First-principles data

ScRh2Sb (P4/mmm, No. 123) / r2SCAN meta-GGA / permittivity at 633 nm (ε1) 9.8 / permittivity at 633 nm (ε2) 19
neodymium tetraboride (P4/mbm, No. 127) / r2SCAN meta-GGA / plasma frequency 2.95 eV / rms Fermi velocity 6.19 ×10⁵ m/s / resistivity times mean free path 37.3 ×10⁻¹⁶ Ω m² / lowest plasma frequency 2.65 eV / highest plasma frequency 3.47 eV / resistivity times mean free path along best axis 26.4 ×10⁻¹⁶ Ω m²
LaRhPtGe2 (P4/nmm) / r2SCAN meta-GGA / mean Bader charge (La) 1.64 e / mean Bader charge (Rh) -0.65 e / mean Bader charge (Pt) -1.32 e / mean Bader charge (Ge) 0.17 e
Hf5Mn4In (P4/mmm, No. 123) / r2SCAN meta-GGA / shear modulus 58.7 GPa / Young's modulus 151 GPa / Poisson ratio 0.29 / density 11.4 g/cm³ / hydrostatic bulk modulus 118 GPa / universal anisotropy index 0.34
ZnAlF6 (R-3, No. 148) / r2SCAN meta-GGA / site moments (Zn) 0.23 μB / site moments (F) 0.13 μB
Ca5Au3 (P6_3/mcm, No. 193) / r2SCAN meta-GGA / mean Bader basin volume (Ca) 16.8 Å³ / mean Bader basin volume (Au) 46.3 Å³
Ba2CoPtN (P4/mmm, No. 123) / r2SCAN meta-GGA / permittivity at 633 nm (ε1) 8.1 / permittivity at 633 nm (ε2) 16
Nb3TeS (P21/m) / r2SCAN meta-GGA / electrons per atom (filled shells, Nb 4d) 4.3 / band centre from the Fermi level (filled shells, Nb 4d) -2.55 eV / electrons per atom (filled shells, Te 5s) 1.7 / band centre from the Fermi level (filled shells, Te 5s) -12.77 eV / electrons per atom (filled shells, Te 5p) 4.1 / band centre from the Fermi level (filled shells, Te 5p) -4.53 eV